Task: estimate the r2SCAN+D3(BJ) result for S2Se4W3 in P3m1, no. 156.
Answer: volume 20 Å³ per atom